First-principles data

Formula & Case & Method & Remark & Result \\
\hline
thermal ALD of TiSi2 on Si-terminated C54-TiSi2(111) from TiCpCl3, then SiH2I2 & doses: 10 Pa for 2 s then 100 Pa for 10 s, with 5 s purges & a mean-field microkinetic model on RPBE//rev-vdW-DF2 (worse than guessing on published processes) & this model missed its lab check; the model has no sink for the precursor's carbon, so any that stays limits growth; saturation is unsure, as dense layers rebuild the surface; no growth of TiSi2; that may be false, as this functional puts deposition too far uphill; not yet steady & net per-cycle Si growth at 300 °C 0.0058 atoms/nm²; net per-cycle Ti growth at 300 °C 0.00 atoms/nm²; net per-cycle Si growth at 400 °C 0.011 atoms/nm²; net per-cycle Ti growth at 400 °C 0.00 atoms/nm² \\
thermal atomic layer deposition of TaSi$_{2}$ on the Si-terminated TaSi$_{2}$(10$\bar{1}$2) surface using TaCp(CO)4 followed by SiH$_{3}$N(CH$_{3}$)$_{2}$ & doses: 10 Pa for 2 s then 100 Pa for 10 s, with 5 s purges & a mean-field microkinetic model on r2SCAN+rVV10//rev-vdW-DF2 (worse than guessing on published processes) & this model missed its lab check; the model has no sink for the precursor's carbon, so any that stays limits growth; saturation is unsure, as dense layers rebuild the surface; no growth of TaSi2, with solid TaC favoured; that may be false, as this functional puts deposition too far uphill; not yet steady & net per-cycle Si growth at 100 °C 0.00 atoms/nm²; net per-cycle Ta growth at 100 °C 0.00 atoms/nm² \\